Computed values

Formula	Symmetry	Case	Functional	Result
CaNiBN	No. 129	-	r2SCAN+rVV10	surface energy γ of the lowest-energy face in its most stable termination 0.96 J/m^2; Φ (lowest-energy face, lowest-energy termination) 1.83 eV
BaZr4Ti22Tc24	No. 123	-	DFT (r2SCAN)	surface energy γ of the lowest-energy face in its most stable termination 0.39 J/m^2; Φ (lowest-energy face, lowest-energy termination) 2.49 eV
BaTh2W6Si6C3	No. 65	-	DFT (r2SCAN)	surface energy γ of the lowest-energy face in its most stable termination 0.72 J/m^2
BaY4Ga5	No. 51	-	r2SCAN+rVV10	surface energy γ of the lowest-energy face in its most stable termination 0.26 J/m^2; Φ (lowest-energy face, lowest-energy termination) 2.07 eV
BaThRu2Si2	No. 51	-	DFT (r2SCAN)	surface energy γ of the lowest-energy face in its most stable termination 0.26 J/m^2; Φ (lowest-energy face, lowest-energy termination) 2.06 eV
Y3Si2	No. 127	element: Si	DFT (r2SCAN)	surface energy γ of the lowest-energy face in its most stable termination 1.15 J/m^2; Φ (lowest-energy face, lowest-energy termination) 3.26 eV; Si fraction of the lowest-energy surface in top view 22 %
Mn7Si2B6	Pmmn	element: Si	DFT (r2SCAN)	surface energy γ of the lowest-energy face in its most stable termination 2.14 J/m^2; Φ (lowest-energy face, lowest-energy termination) 4.72 eV; Si fraction of the lowest-energy surface in top view 95 %
SrY2Zr6N9	P-3m1	-	DFT (r2SCAN)	surface energy γ of the lowest-energy face in its most stable termination 1.22 J/m^2; Φ (lowest-energy face, lowest-energy termination) 3.15 eV
Sr3GeO5	No. 205	-	r2SCAN+rVV10	surface energy γ of the lowest-energy face in its most stable termination 1.12 J/m^2
Mn2IrB2	No. 65	element: Ir	DFT (r2SCAN)	surface energy γ of the lowest-energy face in its most stable termination 2.12 J/m^2; Φ (lowest-energy face, lowest-energy termination) 4.85 eV; Ir fraction of the lowest-energy surface in top view 19 %
BaY2O2	No. 139	-	r2SCAN+rVV10	surface energy γ of the lowest-energy face in its most stable termination 0.58 J/m^2; Φ (lowest-energy face, lowest-energy termination) 2.94 eV
Ba2TaNbC2N2	No. 51	-	DFT (r2SCAN)	surface energy γ of the lowest-energy face in its most stable termination 0.47 J/m^2
MAB phase Mn2AlB2	No. 65	element: Al	DFT (r2SCAN)	surface energy γ of the lowest-energy face in its most stable termination 1.52 J/m^2; Φ (lowest-energy face, lowest-energy termination) 3.91 eV; Al fraction of the lowest-energy surface in top view 88 %
BaPaWN4	No. 129	-	r2SCAN+rVV10	surface energy γ of the lowest-energy face in its most stable termination 0.43 J/m^2
BaSc6Te8	No. 10	-	DFT (r2SCAN)	surface energy γ of the lowest-energy face in its most stable termination 0.35 J/m^2; Φ (lowest-energy face, lowest-energy termination) 4.89 eV
Ba2LaW2N6	I4/mmm	-	DFT (r2SCAN)	surface energy γ of the lowest-energy face in its most stable termination 0.34 J/m^2
Ba2YIn2O3	P4/nmm	-	DFT (r2SCAN)	surface energy γ of the lowest-energy face in its most stable termination 0.70 J/m^2
BaLa3SbTe3	No. 123	-	r2SCAN+rVV10	surface energy γ of the lowest-energy face in its most stable termination 0.44 J/m^2; Φ (lowest-energy face, lowest-energy termination) 1.98 eV
BaNb2O3	No. 139	-	DFT (r2SCAN)	surface energy γ of the lowest-energy face in its most stable termination 0.58 J/m^2; Φ (lowest-energy face, lowest-energy termination) 1.07 eV
SrSc2RuGe	P4/nmm	-	DFT (r2SCAN)	surface energy γ of the lowest-energy face in its most stable termination 0.45 J/m^2; Φ (lowest-energy face, lowest-energy termination) 1.85 eV
ZnSnP2	No. 164	-	r2SCAN+rVV10	surface energy γ of the lowest-energy face in its most stable termination 0.21 J/m^2; Φ (lowest-energy face, lowest-energy termination) 5.99 eV
Sr3Hf4N7	No. 11	-	DFT (r2SCAN)	surface energy γ of the lowest-energy face in its most stable termination 0.87 J/m^2
Ba2Sc12Pd10CuSb12S2	No. 115	-	DFT (r2SCAN)	surface energy γ of the lowest-energy face in its most stable termination 0.27 J/m^2; Φ (lowest-energy face, lowest-energy termination) 1.45 eV
Ba5Pt2In	No. 140	-	DFT (r2SCAN)	surface energy γ of the lowest-energy face in its most stable termination 0.36 J/m^2; Φ (lowest-energy face, lowest-energy termination) 2.18 eV